{"formula": "wurtzite AlN with O on 6.25% of the anion sites and compensating vacancies on 2.08% of the cation sites", "case": "(0001) film at +2% biaxial strain, Al47N45O3 cell", "xc": "r2SCAN+rVV10", "mean Born effective charge of Al (perpendicular to c) [e]": 2.54, "mean Born effective charge of Al (along c) [e]": 2.71, "mean Born effective charge of N (perpendicular to c) [e]": -2.52, "mean Born effective charge of N (along c) [e]": -2.65, "mean Born effective charge of O (perpendicular to c) [e]": -2.01, "mean Born effective charge of O (along c) [e]": -2.57}
{"formula": "wurtzite AlN with 8.33% Sr and 8.33% Sn on the cation sublattice", "case": "stress-free, one quasi-random Al40Sr4Sn4N48 cell", "xc": "r2SCAN+rVV10", "mean Born effective charge of Al (perpendicular to c) [e]": 2.57, "mean Born effective charge of Al (along c) [e]": 2.69, "mean Born effective charge of Sr (perpendicular to c) [e]": 2.29, "mean Born effective charge of Sr (along c) [e]": 2.36, "mean Born effective charge of Sn (perpendicular to c) [e]": 3.22, "mean Born effective charge of Sn (along c) [e]": 3.56}
{"formula": "w-AlN:Sc with Sc at 25% of cation sites", "case": "(0001) film at -2% biaxial strain, one quasi-random Al36Sc12N48 cell", "xc": "r2SCAN+rVV10", "mean Born effective charge of Al (perpendicular to c) [e]": 2.60, "mean Born effective charge of Al (along c) [e]": 2.71, "mean Born effective charge of Sc (perpendicular to c) [e]": 3.01, "mean Born effective charge of Sc (along c) [e]": 3.18, "mean Born effective charge of N (perpendicular to c) [e]": -2.70, "mean Born effective charge of N (along c) [e]": -2.83}
{"formula": "wurtzite Al0.75Sc0.25N with Ga on 16.7% of the cation sites", "case": "(0001) film at +2% biaxial strain, one quasi-random Al28Sc12Ga8N48 cell", "xc": "r2SCAN+rVV10", "mean Born effective charge of Al (perpendicular to c) [e]": 2.62, "mean Born effective charge of Al (along c) [e]": 2.75, "mean Born effective charge of Ga (perpendicular to c) [e]": 2.68, "mean Born effective charge of Ga (along c) [e]": 2.83, "mean Born effective charge of Sc (perpendicular to c) [e]": 2.97, "mean Born effective charge of Sc (along c) [e]": 3.35}
{"formula": "w-AlN:Y with Y at 16.7% of cation sites", "case": "(0001) film at 0% biaxial strain, one quasi-random Al40Y8N48 cell", "xc": "r2SCAN+rVV10", "mean Born effective charge of Al (perpendicular to c) [e]": 2.57, "mean Born effective charge of Al (along c) [e]": 2.70, "mean Born effective charge of Y (perpendicular to c) [e]": 3.21, "mean Born effective charge of Y (along c) [e]": 3.41, "mean Born effective charge of N (perpendicular to c) [e]": -2.68, "mean Born effective charge of N (along c) [e]": -2.82}
{"formula": "Mg/Zr co-substituted wurtzite-type AlN with cation fractions x_Mg = 25% and x_Zr = 25% and the dopants segregated into completely filled [0001] columns", "case": "stress-free, Al24Mg12Zr12N48 cell", "xc": "r2SCAN+rVV10", "mean Born effective charge of Al (perpendicular to c) [e]": 2.65, "mean Born effective charge of Al (along c) [e]": 2.71, "mean Born effective charge of Mg (perpendicular to c) [e]": 1.90, "mean Born effective charge of Mg (along c) [e]": 2.18, "mean Born effective charge of Zr (perpendicular to c) [e]": 3.76, "mean Born effective charge of Zr (along c) [e]": 4.40}
{"formula": "wurtzite Al0.75Sc0.25N with Si on 6.25% of the cation sites and compensating vacancies on 2.08% of the cation sites", "case": "(0001) film at -1% biaxial strain, one quasi-random Al32Sc12Si3N48 cell", "xc": "r2SCAN+rVV10", "mean Born effective charge of Al (perpendicular to c) [e]": 2.62, "mean Born effective charge of Al (along c) [e]": 2.72, "mean Born effective charge of Sc (perpendicular to c) [e]": 3.01, "mean Born effective charge of Sc (along c) [e]": 3.27, "mean Born effective charge of Si (perpendicular to c) [e]": 3.19, "mean Born effective charge of Si (along c) [e]": 3.38}
{"formula": "wurtzite Al0.75Sc0.25N with Be on 18.8% of the cation sites and compensating vacancies on 6.25% of the N sites", "case": "stress-free, one quasi-random Al27Sc12Be9N45 cell", "xc": "r2SCAN+rVV10", "mean Born effective charge of Al (perpendicular to c) [e]": 2.56, "mean Born effective charge of Al (along c) [e]": 2.66, "mean Born effective charge of Be (perpendicular to c) [e]": 1.68, "mean Born effective charge of Be (along c) [e]": 1.81, "mean Born effective charge of Sc (perpendicular to c) [e]": 2.99, "mean Born effective charge of Sc (along c) [e]": 3.38}
{"formula": "wurtzite AlN with Mg on 8.33% of the cation sites and Ge on 8.33% of the cation sites", "case": "stress-free, one quasi-random Al40Mg4Ge4N48 cell", "xc": "r2SCAN+rVV10", "mean Born effective charge of Al (perpendicular to c) [e]": 2.54, "mean Born effective charge of Al (along c) [e]": 2.69, "mean Born effective charge of Mg (perpendicular to c) [e]": 1.81, "mean Born effective charge of Mg (along c) [e]": 1.97, "mean Born effective charge of Ge (perpendicular to c) [e]": 3.03, "mean Born effective charge of Ge (along c) [e]": 3.17}
{"formula": "tetragonal (P42/nmc) HfO2:Al with Al at a cation-site fraction of 12.5% and compensating V_O at an O-site fraction of 3.12%", "case": "clamped to the polar phase's (111) plane at -2% biaxial strain, in its own lowest orientation, one quasi-random Hf28Al4O62 cell", "xc": "r2SCAN+rVV10", "remark": "the tetragonal cell is distorted, and is tetragonal only on average", "mean Born effective charge of Al [e]": 3.13, "mean Born effective charge of Hf [e]": 5.10, "mean Born effective charge of O [e]": -2.51}
{"formula": "w-AlN:In with In at 8.33% of cation sites", "case": "(0001) film at 0% biaxial strain, one quasi-random Al44In4N48 cell", "xc": "r2SCAN+rVV10", "mean Born effective charge of Al (perpendicular to c) [e]": 2.54, "mean Born effective charge of Al (along c) [e]": 2.69, "mean Born effective charge of In (perpendicular to c) [e]": 2.61, "mean Born effective charge of In (along c) [e]": 2.82, "mean Born effective charge of N (perpendicular to c) [e]": -2.55, "mean Born effective charge of N (along c) [e]": -2.70}
{"formula": "wurtzite Al0.75Sc0.25N with Hf on 8.33% of the cation sites and C on 8.33% of the anion sites", "case": "stress-free, one quasi-random Al32Sc12Hf4C4N44 cell", "xc": "r2SCAN+rVV10", "mean Born effective charge of Al (perpendicular to c) [e]": 2.65, "mean Born effective charge of Al (along c) [e]": 2.73, "mean Born effective charge of Hf (perpendicular to c) [e]": 3.40, "mean Born effective charge of Hf (along c) [e]": 4.51, "mean Born effective charge of Sc (perpendicular to c) [e]": 3.02, "mean Born effective charge of Sc (along c) [e]": 3.42}
{"formula": "w-Al0.75Sc0.25N:Y with Y at 16.7% of cation sites", "case": "(0001) film at +1% biaxial strain, one quasi-random Al28Sc12Y8N48 cell", "xc": "r2SCAN+rVV10", "mean Born effective charge of Al (perpendicular to c) [e]": 2.65, "mean Born effective charge of Al (along c) [e]": 2.75, "mean Born effective charge of Y (perpendicular to c) [e]": 3.21, "mean Born effective charge of Y (along c) [e]": 3.42, "mean Born effective charge of Sc (perpendicular to c) [e]": 3.00, "mean Born effective charge of Sc (along c) [e]": 3.34}
{"formula": "wurtzite AlN with 8.33% Ca and 8.33% Si on the cation sublattice", "case": "(0001) film at +2% biaxial strain, one quasi-random Al40Ca4Si4N48 cell", "xc": "r2SCAN+rVV10", "mean Born effective charge of Al (perpendicular to c) [e]": 2.56, "mean Born effective charge of Al (along c) [e]": 2.71, "mean Born effective charge of Ca (perpendicular to c) [e]": 2.13, "mean Born effective charge of Ca (along c) [e]": 2.23, "mean Born effective charge of Si (perpendicular to c) [e]": 3.11, "mean Born effective charge of Si (along c) [e]": 3.31}
{"formula": "tetragonal (P42/nmc) ZrO2:Al with Al at a cation-site fraction of 6.25% and compensating V_O at an O-site fraction of 1.56%", "case": "clamped to the polar phase's (111) plane at -1% biaxial strain, in its own lowest orientation, one quasi-random Zr30Al2O63 cell", "xc": "r2SCAN+rVV10", "mean Born effective charge of Al [e]": 3.26, "mean Born effective charge of Zr [e]": 5.35, "mean Born effective charge of O [e]": -2.65}
{"formula": "wurtzite Al0.75Sc0.25N with 4.17% Zn and 4.17% Hf on the cation sublattice", "case": "stress-free, one quasi-random Al32Sc12Hf2Zn2N48 cell", "xc": "r2SCAN+rVV10", "mean Born effective charge of Al (perpendicular to c) [e]": 2.63, "mean Born effective charge of Al (along c) [e]": 2.76, "mean Born effective charge of Hf (perpendicular to c) [e]": 3.60, "mean Born effective charge of Hf (along c) [e]": 4.09, "mean Born effective charge of Sc (perpendicular to c) [e]": 3.02, "mean Born effective charge of Sc (along c) [e]": 3.28}
{"formula": "vacancy-compensated Al-doped HfO2 (monoclinic, P21/c) with 12.5% Al on cation sites and 3.12% vacancies on O sites", "case": "stress-free, one quasi-random Hf28Al4O62 cell", "xc": "r2SCAN+rVV10", "mean Born effective charge of Al [e]": 3.37, "mean Born effective charge of Hf [e]": 5.04, "mean Born effective charge of O [e]": -2.49}
{"formula": "tetragonal (P42/nmc) ZrO2 co-doped with 6.25 at.% Al and 6.25 at.% V (cation basis)", "case": "stress-free, one quasi-random Zr28Al2V2O64 cell", "xc": "r2SCAN+rVV10", "remark": "the tetragonal cell is distorted, and is tetragonal only on average", "mean Born effective charge of Al [e]": 3.24, "mean Born effective charge of Zr [e]": 5.41, "mean Born effective charge of V [e]": 4.73, "mean Born effective charge of O [e]": -2.62}
{"formula": "polar orthorhombic (Pca21) HfO2 with Al on 12.5% of the cation sites, Ge on 6.25% of the cation sites and compensating vacancies on 3.12% of the O sites", "case": "stress-free, one quasi-random Hf26Al4Ge2O62 cell", "xc": "r2SCAN+rVV10", "remark": "the polar phase is strongly distorted", "mean Born effective charge of Al [e]": 3.40, "mean Born effective charge of Hf [e]": 5.09, "mean Born effective charge of Ge [e]": 3.92, "mean Born effective charge of O [e]": -2.48}
{"formula": "vacancy-compensated Al-doped Hf0.5Zr0.5O2 (monoclinic, P21/c) with 12.5% Al on cation sites and 3.12% vacancies on O sites", "case": "clamped to the polar phase's (111) plane at 0% biaxial strain, in its own lowest orientation, one quasi-random Hf14Zr14Al4O62 cell", "xc": "r2SCAN+rVV10", "remark": "the monoclinic phase is strongly distorted", "mean Born effective charge of Al [e]": 3.35, "mean Born effective charge of Hf [e]": 5.11, "mean Born effective charge of Zr [e]": 5.15, "mean Born effective charge of O [e]": -2.53}
{"formula": "wurtzite AlN with Zn on 16.7% of the cation sites and Hf on 16.7% of the cation sites", "case": "(0001) film at -2% biaxial strain, one quasi-random Al32Zn8Hf8N48 cell", "xc": "r2SCAN+rVV10", "mean Born effective charge of Al (perpendicular to c) [e]": 2.63, "mean Born effective charge of Al (along c) [e]": 2.74, "mean Born effective charge of Zn (perpendicular to c) [e]": 1.78, "mean Born effective charge of Zn (along c) [e]": 1.94, "mean Born effective charge of Hf (perpendicular to c) [e]": 3.66, "mean Born effective charge of Hf (along c) [e]": 3.96}
{"formula": "wurtzite Al0.67Sc0.33N with Ca on 2.08% of the cation sites and Ti on 2.08% of the cation sites", "case": "stress-free, one quasi-random Al30Sc16TiCaN48 cell", "xc": "r2SCAN+rVV10", "mean Born effective charge of Al (perpendicular to c) [e]": 2.65, "mean Born effective charge of Al (along c) [e]": 2.77, "mean Born effective charge of Sc (perpendicular to c) [e]": 3.00, "mean Born effective charge of Sc (along c) [e]": 3.27, "mean Born effective charge of Ca (perpendicular to c) [e]": 2.14, "mean Born effective charge of Ca (along c) [e]": 2.11}
{"formula": "tetragonal (P42/nmc) Hf0.5Zr0.5O2:Al with Al at a cation-site fraction of 12.5% and compensating V_O at an O-site fraction of 3.12%", "case": "stress-free, one quasi-random Hf14Zr14Al4O62 cell", "xc": "r2SCAN+rVV10", "remark": "the tetragonal cell is distorted, and is tetragonal only on average", "mean Born effective charge of Al [e]": 3.18, "mean Born effective charge of Hf [e]": 5.16, "mean Born effective charge of Zr [e]": 5.25, "mean Born effective charge of O [e]": -2.55}
{"formula": "wurtzite AlN:Be (18.8% of cation sites) with compensating N vacancies (6.25% of N sites)", "case": "stress-free, one quasi-random Al39Be9N45 cell", "xc": "r2SCAN+rVV10", "mean Born effective charge of Al (perpendicular to c) [e]": 2.48, "mean Born effective charge of Al (along c) [e]": 2.63, "mean Born effective charge of Be (perpendicular to c) [e]": 1.57, "mean Born effective charge of Be (along c) [e]": 1.72, "mean Born effective charge of N (perpendicular to c) [e]": -2.47, "mean Born effective charge of N (along c) [e]": -2.62}